DFT results

We ran HISS on an O vacancy with added 2 H near the interface of amorphous HfO2 on amorphous InGa3Zn2O8 (2.5 Å into the amorphous InGa3Zn2O8 from interface 1) (remark: one site in one model; includes a wider rearrangement of the stack; a lower structure may be missing; the passivant doesn't stay bonded at the defect; not checked against measurements) and found that its energy released on binding 2 free H atoms, for E$_F$ = E$_{VBM}$ of amorphous InGa$_3$Zn$_2$O$_8$ is 12.67 eV and its passivation energy gain relative to 2 free H atoms (positive = bound), for a midgap Fermi level in a-InGa$_3$Zn$_2$O$_8$ is 8.86 eV.

We ran ωB97M-V//r2SCAN+rVV10 with a CCSD(T) cluster correction on the reaction SiH2Cl* → SiH* + HCl(g) (elimination from an adsorbed fragment; the group's Cl leaves with one of its own H atoms) at the two atoms of one dimer (Si-SiH2Cl and Si-H) on Si(001)-(2×1):H surface, apart from the reacting sites (2.36 nm² cell) (remark: not checked against measurements) and found that its energy of reaction to the separated products is 2.88 eV, its reaction energy with products still adsorbed is 2.69 eV and its energy cost of desorbing the gaseous product from the surface is 0.19 eV.

We ran rev-vdW-DF2 on CCHCHCHCH(C)O(a) → CHCHCHC(a) + CCHO(a) on the ruthenium (10$\bar{1}$1) surface and found that its C–C distance at the transition state (breaking bond) is 1.96 Å, its rigid-slab imaginary frequency at the first-order saddle point, given as a positive number is 459 cm^-1, its net Bader charge on the adsorbate in the activated complex is -1.71 e and its ΔZPE‡ (forward) is -0.07 eV.

When the anatase polymorph of TiO$_2$ with substitution of 1 Ti by Ga and 1 O by Cl in every 8 formula units (lowest arrangement found, stress-free, space group P1, the ideal anatase cell's axes a ≤ b) is calculated with r2SCAN+rVV10 (remark: not checked against measurements), the lattice constant a is 3.689 Å, the unit cell parameter b is 4.268 Å, the c-axis length is 9.328 Å, the cell volume divided by the number of formula units is 36.71 Å³ and the maximum absolute deviation of the lattice angles α, β, γ from 90° is 0.2 °.

When an adlayer of NO on Si-terminated Mo3Si(110) (1.35 nm² cell) is calculated with rev-vdW-DF2 (remark: at best metastable in rev-vdW-DF2; a forced packing, past saturation), the Φ(θ = 17.7 nm⁻²) is 6.33 eV and the layer-averaged Bader charge of the adsorbates at a surface density of 17.7 nm⁻² is -0.64 e.

We ran DFT-r2SCAN on titanium mononitride (TiN) (Fm$\bar{3}$m) (in tension along [221], other stresses relaxed) (remark: past the first instability in r2SCAN) and found that its E$_{strain}$ at tensile strain ε = 15% is 247.6 meV atom⁻¹, its E$_{strain}$ at tensile strain ε = 17.5% is 320.3 meV atom⁻¹, its E$_{strain}$ at tensile strain ε = 20% is 396.0 meV atom⁻¹, its E$_{strain}$ at tensile strain ε = 22.5% is 474.0 meV atom⁻¹, its E$_{strain}$ at tensile strain ε = 25% is 553.6 meV atom⁻¹ and its E$_{strain}$ at tensile strain ε = 27.5% is 634.1 meV atom⁻¹.

We ran DFT-PBEsol on interstitial F at the Σ5 (210)[001] symmetric tilt grain boundary in L12 Al3Sc (one solute atom per 1.12 nm²) (remark: not checked against measurements) and found that its ΔW$_{sep}$ per solute atom (Rice-Wang), as-cleaved solute site, negative for embrittlement is -0.66 eV.

We ran PBEsol on HSE06 geometries on an O vacancy (charge +2; 4.2 Å into the amorphous HfO2 from the interface; nearest its centre are O at 0.1 Å, Hf at 2.0 Å and Hf at 2.1 Å) in a stack of Si(001) with an overlayer of HfO$_2$ (remark: atoms' shifts narrowly missed their lab check; one small model of the interface; includes a wider rearrangement of the stack; atoms move off their sites; the defect has rebonded away from its first site; not converged with the cell's size) and found that its change in initial-state O 1s binding energy caused by the defect at one atom 3.5 Å from its centre is 0.65 eV, its change in initial-state Hf 4f binding energy caused by the defect at one atom 3.6 Å from its centre is 0.55 eV, its change in initial-state O 1s binding energy caused by the defect at one atom 3.7 Å from its centre is 0.93 eV and its change in initial-state Hf 4f binding energy caused by the defect at one atom 3.7 Å from its centre is 0.57 eV.

When an O atom (bonded to 3 In and 1 Zn; 3.49 Å from the defect) at interstitial H (charge -1; as a hydroxyl; nearest metals In at 2.6 Å, Zn at 2.6 Å, Ga at 2.7 Å, Ga at 2.8 Å and In at 3.0 Å) in amorphous InGaZnO4 is calculated with LAK on r2SCAN geometries (remark: such values missed their lab check; a learned potential made the glass; metals trap two of the electrons, and in HSE06 such forms are almost never as stable as charge +1; includes a lasting rearrangement of the glass), the ¹⁷O NMR quadrupolar coupling parameter C_Q is 2.81 MHz.

We ran ωB97M-V/SMD//B3LYP-D4 on the second intermediate in the aqueous cleavage of the Hf-O bond of Hf(OH)3-OZr(OH)3 (a cluster model of doped or mixed HfO2) by HF with H3O⁺ (3 further explicit waters, etchant at 1 mol/L, its parts already together, a path on which the metal first binds the new group; at this point: with the bond whole and a new group other than water on the metal) and found that its Wiberg bond index of the Hf–O bond to the leaving group is 0.46, its IAO charge on the central Hf atom is 1.76 e, its IAO charge q(O) of the leaving atom is -0.81 e and its Wiberg bond index of the newly formed Hf–F bond is 0.68.

When HfCl4 adsorbed on a full inhibitor layer of acetylacetone (enol) (bound by Hacac + OH* → C5H7O2* + H2O; 2.8 per nm²) on Cu$_2$O(100) slab with 5.6 bridge-bonded OH per nm² (native Cu oxide model) (1.43 nm² cell) is calculated with r2SCAN+rVV10 (remark: not checked against measurements), the molecular ΔE$_{ads}$ (negative for binding) is -0.33 eV.

We ran HSE06 (partly with r2SCAN force constants) + T-matrix and Boltzmann transport on F$_{O}$ in monoclinic gallium(III) oxide (threefold (two octahedral Ga neighbors) O site, charge +1, no free-carrier scattering, 1e20 defects/cm³, 300 K, relaxation-time approximation) (remark: the same calculation in r2SCAN missed its lab check on dopants that give free carriers; the defect's scattering is probably a little low) and found that its ν at 50% cumulative κ$_L$ is 2.2 THz and its phonon mean free path at 50% cumulative thermal conductivity is 77 nm.

When the gas-phase dissociation GaBrI⁺ → GaBr + I⁺ is calculated with ωB97M-V//ωB97X-D3(BJ) (remark: not checked against measurements), the D(0 K) is 3.53 eV.

We ran DFT-HSE06 on migration of the C$_{O}$–V$_{O}$ pair in ferroelectric orthorhombic hafnia (path: the lowest for long-range travel along one line, charge 0) (remark: a rival form or path lies close; not checked against measurements) and found that its migration volume ΔV$_m$ = ∂E$_m$/∂P is 5.6 Å³, its rate of change of the diffusion barrier with equibiaxial tensile strain in the (001) plane is -211 meV/% and its dE_m/dε (uniaxial stress ∥ [100], tensile ε > 0) is -91 meV/%.

When the reaction of [Ti(OH)$_4$(H$_2$O)$_2$] with HF in water to give [TiF(OH)$_3$(H$_2$O)$_2$] and H$_2$O is calculated with DLPNO-CCSD(T)/CBS//B3LYP-D4 plus ωB97M-V/SMD solvation with no outer waters (remark: not checked against measurements, and ωB97M-V/SMD's mean absolute error on binding constants is 8.1 log units), the log10(K$_{eq}$) at T = 25 °C is 11.3.

We ran RPBE//rev-vdW-DF2 on H atom transfer from adsorbed CH$_2$C(CH)NCH to the Si-terminated CoSi$_2$(111) surface, leaving CHC(CH)NCH* (remark: not checked against measurements) and found that its ΔE$_r$ (each adsorbed species calculated separately) is 0.45 eV.

We ran transition-state theory on r2SCAN+rVV10 on MoCl5 adsorbed on a full inhibitor layer of aniline (bound by aniline + OH* → C6H6N* + H2O; 2.7 per nm²), less one molecule per cell, on a-TiO$_2$ with an OH site density of 4.1 sites/nm² (1.46 nm² cell, gas at 10 Pa) (remark: not checked against measurements; one patch of a glass that a learned potential made; with estimated vibrations) and found that its log10 of the equilibrium fractional coverage by the intact molecule at 400 °C, ignoring reactions is -1.6.

When Te-doped Si$_3$Ge (P-4m2, 2.08% of Si sites substituted, 7.5×10²⁰ cm⁻³) (ordered alloy, periodic array of neutral dopants, site beside 2 Si and 2 Ge, at the undoped r2SCAN lattice, site symmetry mm2, no spin-orbit coupling) is calculated with DFT-r2SCAN (remark: not checked against measurements; another form is close in energy, and other methods may prefer it), the penetration of the Fermi level into the rigid conduction band of the undoped host filled with as many electrons is 0.539 eV and the DOS at the Fermi level in the rigid-band approximation (undoped host, same electron density) is 7e+21 per eV per cm³.

When a 5-layer stack of WSe2 in AbA CaC AcA CaC AcA stacking (sites lettered from the bottom, anions in capitals) is calculated with rev-vdW-DF2 with spin-orbit coupling (remark: not checked against measurements), the ⟨φ⟩_2 − ⟨φ⟩_1 (layer averages of the electrostatic potential at the atoms, numbered from the lowest layer) is 60.0 mV, the ⟨φ⟩_3 − ⟨φ⟩_2 (layer averages of the electrostatic potential at the atoms, numbered from the lowest layer) is 0.6 mV, the ⟨φ⟩_4 − ⟨φ⟩_3 (layer averages of the electrostatic potential at the atoms, numbered from the lowest layer) is -0.1 mV and the ⟨φ⟩_5 − ⟨φ⟩_4 (layer averages of the electrostatic potential at the atoms, numbered from the lowest layer) is -9.3 mV.

We ran DD-r2SCAN on Hg$_{Ga}$ in wurtzite gallium(III) nitride (net spin 2 μB at charge +1 and 1 μB at charge 0) and found that its total mass-weighted distortion ΔQ (+1/0) is 2.69 amu^½ Å and its maximum atomic displacement between charge states +1 and 0 is 0.17 Å.

When the reaction Hf-N + NH3 → Hf-NH2 + H-N of one molecule with one Hf-N bond in a-Hf$_2$Si$_2$O$_5$N$_2$ (at one 2 Å bond picked as typical, with the attacked Hf bonded to 5 O and 1 N, and the leaving N to 2 Si and 1 Hf at angles of 100° and 139° to the bond) is calculated with rev-vdW-DF2 on r2SCAN+rVV10 geometries (remark: barely checked against measurements; a learned potential made the glass; other bonds change too; probably about 0.2 eV too low, to judge by coupled cluster on molecules; the search is unsure in glasses with a metal; includes the molecule's move from another atom, where it may react more easily; the attacked bond doesn't fully break; a higher saddle may lie on the way), the energy barrier relative to the most stable pre-reaction complex at the bond is 1.39 eV.

When the etch step *RhBr2 + *Br → RhBr3(g) (the Rh is an adatom, and takes Br from the terrace) on Rh(111) with 4.0 Br per nm² on its terrace (0.99 nm² cell) is calculated with rev-vdW-DF2//r2SCAN+rVV10 (remark: not checked against measurements; its electronic state is in doubt; r2SCAN+rVV10's magnetism here may be an artefact; the open-shell product is less sure), the E$_{rxn}$ to the isolated products is 4.99 eV and the desorption energy of the gaseous product relative to its most stable adsorbed state found is 5.18 eV.

We ran HSE06 ΔSCF on r2SCAN geometries on a Zn atom (neighbours O at 1.96, 2.03, 2.21 and 2.27 Å; H at 1.63 Å; nearest metal Ga at 3.06 Å; 1.63 Å from the defect) at interstitial H (charge -1; as H on metal; nearest metals Zn at 1.6 Å, Zn at 1.7 Å, Ga at 2.3 Å, Zn at 2.8 Å and In at 3.1 Å) in amorphous InGaZnO_x (In/Ga/Zn molar ratio 1/3/6) (remark: not checked against measurements; a learned potential made the glass; usually not the lowest form at this charge; without the cell's charged background, about 0.2 eV higher per unit of positive charge) and found that its Zn 2p BE shift vs. mean Zn BE of the defect-free film is 0.00 eV.

When Al$_3$Ni$_2$(0001) surface (P$\bar{3}$m1) (outer planes as cut: Al/Ni/Al/Ni at depths of 0.0/1.0/1.7/2.4 Å, axes: 4.0 × 4.0 × 4.9 Å) is calculated with optB88-vdW//rev-vdW-DF2 (remark: not checked against measurements), the work function Φ is 4.44 eV.